Simulation summary

TlTcO₄ (#62); r²SCAN+rVV10; net spin moment: 0.00 μB per atom
Cs2Al2As2O7 (P-3m1); HSE06; net spin moment: 0.00 μB per atom
ordered K₁.₅Na₁.₅HTe (#166); r2SCAN; net spin moment: 0.00 μB per atom
CsClF2 (R-3m); HSE06; net spin moment: 0.00 μB per atom
NaBaIr4As4 (Cmmm); r²SCAN+rVV10; net spin moment: 0.00 μB per atom
ThHfN₂ (#166); r2SCAN; net spin moment: 0.00 μB per atom
Sr(PF₆)F (#2); r2SCAN; net spin moment: 0.00 μB per atom
Na₃Sc(BO₃)₂ (#149); r2SCAN; net spin moment: 0.00 μB per atom
LiLaC (#131); r2SCAN; net spin moment: 0.00 μB per atom
LiMgHg (#107); r2SCAN; net spin moment: 0.00 μB per atom
LiCuS (Cmcm); r²SCAN+rVV10; net spin moment: 0.00 μB per atom
InCrF4 (P4/mmm); r2SCAN; net spin moment: 0.00 μB per atom
ScCo2B2 (I4/mmm); r2SCAN; net spin moment: 0.00 μB per atom
ScNbB2 (Amm2); r2SCAN; net spin moment: 0.00 μB per atom
PbBi₂Si₂O₈ (#166); r²SCAN+rVV10; net spin moment: 0.00 μB per atom
Lu₂AsO₄(N₃) (#2); r²SCAN+rVV10; net spin moment: 0.00 μB per atom